First-principles data

Within r²SCAN, Zn4Cu4Zr3 (space group Immm, No. 71) is found to have a minimum Cu–Zn interatomic distance of 2.47 Å and a minimum Zr–Cu interatomic distance of 2.87 Å.
Within r²SCAN, AlCu14Co (space group Amm2, No. 38) is found to have an average QTAIM atomic volume of Co of 12.9 Å^3, an average QTAIM atomic volume of Cu of 11.8 Å^3 and an average QTAIM atomic volume of Al of 6.5 Å^3.
Within r²SCAN, ZnNaHP2O7 (space group P-1, No. 2) is found to have a C45 of 1.7 GPa, a C46 of -2.1 GPa and a C56 of 2.4 GPa.
Au2EuSi2 (space group I4/mmm, No. 139) was studied in r²SCAN, where its Si 3p orbital occupancy per atom equals 3.0 and its centre of gravity of the occupied Si 3p states with respect to the Fermi energy equals -3.81 eV.
Within r2SCAN shifted to the HSE06 gap, Lu4Ca3O9 (space group R3, No. 146) is found to have a long-wavelength index of refraction of 1.88, an optical permittivity ε_opt of 3.55, a 589 nm refractive index of 1.91, an optical anisotropy Δn in the long-wavelength limit of 0.004, a refractive-index anisotropy at 589 nm of 0.005 and a νd of 44.
SnIn5 (space group C2/m, No. 12) was studied in r²SCAN, where its Sn 5p orbital occupancy per atom equals 2.4 and its centre of gravity of the occupied Sn 5p states with respect to the Fermi energy equals -2.92 eV.
Within r2SCAN+rVV10, AsP3 (space group Pm) is found to have a shortest P–P distance of 2.23 Å and a minimum As–P interatomic distance of 2.33 Å.
HfTl2I5Br (space group I4mm, No. 107) was studied in r2SCAN+rVV10 shifted to the HSE06 gap, where its long-wavelength index of refraction equals 2.29, its optical permittivity ε_opt equals 5.24, its 589 nm refractive index equals 2.46, its optical anisotropy Δn in the long-wavelength limit equals 0.011, its refractive-index anisotropy at 589 nm equals 0.009 and its E_onset (direct absorption, α = 1/μm) equals 2.91 eV.